* ScZr2Ni2(100) surface [P4/mbm], 14.5 Å thick film: HSE06 hybrid DFT (remark: doubtful: it includes the strain energy of another functional's geometry) surface energy 1.65 J/m2
* ordered V3W0.5Mo0.5 [Amm2], neutral hydrogen at an interstitial site, supercell size: 32 atoms: HSE06 hybrid DFT density of states within about 0.4 eV of the Fermi level 0.926 states/eV per atom
* K5CoSeO2 [P4/mmm], neutral vacancy on the oxygen sublattice, supercell size: 36 atoms: EV93 net spin moment of the cell 8.005 μB, largest spin moment on one atom 1.994 μB
* HfTiO [P2/m]: PBEsol+DMFT calculated band gap 0.00 eV
* CrMnSb2O8 [Cmmm], neutral manganese-on-antimony antisite defect, pure-element reservoirs, 24-atom supercell: HSE06 hybrid DFT (remark: not the ground state; doubtful: it includes the strain energy of another functional's geometry) formation energy 1.10 eV
* tetragonal barium peroxide(100) surface, 3.8 Å thick film: TASK ionization energy 3.85 eV
* Zr4IrRhCo2 [Amm2]: DFT (PBEsol) longitudinal speed of sound in a polycrystal 5.066 km/s, transverse speed of sound in a polycrystal 2.378 km/s, elastic Debye temperature 310.7 K
* Pd3NiSi4 [Pm], neutral vacancy on the silicon sublattice (site 3 of 4), pure-element reservoirs, 32-atom supercell: DFT (PBEsol) formation energy 1.15 eV